{"compound": "Pb3Sn2HgTe6", "space_group": "Pm", "system": "Sb substituting for Te (next to 5 Pb and 1 Sn), 1 in 12", "method": "OFR2", "remark": "doubtful: it includes the strain energy of another functional's geometry", "energy of substitution [eV]": 1.00}
{"compound": "rhombohedral PdAuIn", "space_group": "R-3m", "method": "DFT-PBEsol", "softest optical mode frequency at q = 0 (negative if unstable) [cm^-1]": 59.74}
{"compound": "hexagonal Ti4AuZnC2(11-20)", "space_group": "P-6m2", "system": "4.5 Å thick layer", "method": "DFT-HSE06", "workfunction [eV]": 3.46}
{"compound": "tetragonal NbMoSn4", "space_group": "I4/mcm", "system": "point defect Sb_{Sn}, 1 of 16 replaced", "method": "SG4", "near-Fermi-level density of states (DOS, window half-width ≈ 0.4 eV) [states/eV per atom]": 0.588}
{"compound": "tetragonal Cu2MnGaSe4", "space_group": "I-42m", "system": "neutral point defect Ga_{Mn}, 32-atom supercell, elemental reference states", "method": "DFT-PBEsol", "formation energy [eV]": -0.84}
{"compound": "tetragonal CaZn2GaAl(100)", "space_group": "I-4m2", "system": "8.1 Å thick layer", "method": "DFT-r2SCAN", "specific surface energy [J/m²]": 1.07}
{"compound": "trigonal Ba5Sr2Au2", "space_group": "P-3m1", "method": "MACE-MPA-0 (machine-learned potential)", "C44 [GPa]": 6.03, "Poisson's ratio (Hill)": 0.285, "longitudinal wave speed c_L in a polycrystal [km/s]": 1.903, "polycrystalline transverse sound velocity [km/s]": 1.043, "Debye temperature Θ_D from the average sound velocity [K]": 92.67}
{"compound": "MgPdGa", "space_group": "Pnma", "system": "(100) surface, 8.7 Å film", "method": "DFT-HSE06", "remark": "doubtful: it includes the strain energy of another functional's geometry", "specific surface energy [J/m²]": 1.14}
{"compound": "MgNiSi", "space_group": "P4/nmm", "system": "Au substituting for Ni, 1 in 8", "method": "DFT (LDA)", "remark": "doubtful: it includes the strain energy of another functional's geometry", "energy of substitution [eV]": 1.02}
{"compound": "monoclinic In5AsSb4", "space_group": "Cm", "system": "neutral point defect V_{In} (site 2 of 5), 30-atom supercell, elemental reference states", "method": "DFT-PBEsol", "remark": "doubtful", "formation energy [eV]": 2.18}
{"compound": "tetragonal BeCd3S4(100)", "space_group": "I-42m", "system": "5.6 Å thick layer", "method": "DFT-r2SCAN", "ionization potential [eV]": 5.97}
{"compound": "rhombohedral Y2Pd6B(10-11)", "space_group": "R-3m", "system": "9.7 Å thick layer", "method": "mBEEF", "remark": "doubtful: it includes the strain energy of another functional's geometry", "specific surface energy [J/m²]": 1.13}
{"compound": "tetragonal HfZr2NbN4(110)", "space_group": "P4/mmm", "system": "6.7 Å thick layer", "method": "r²SCAN+D3(BJ)-ATM", "workfunction [eV]": 2.21}
{"compound": "monoclinic Y6CSe3S2(010)", "space_group": "C2/m", "system": "5.8 Å thick layer", "method": "optB86b-vdW", "workfunction [eV]": 3.11}
{"compound": "cubic PdGeTe", "space_group": "P2_13", "system": "neutral point defect Ge_{Pd}, 24-atom supercell, elemental reference states", "method": "r²SCAN+SOC", "remark": "doubtful: it includes the strain energy of another functional's geometry", "formation energy [eV]": 1.42}
{"compound": "tetragonal Hf3Au4", "space_group": "I4/mmm", "method": "DFT-PBEsol", "near-Fermi-level density of states (DOS, window half-width ≈ 0.4 eV) [states/eV per atom]": 0.455}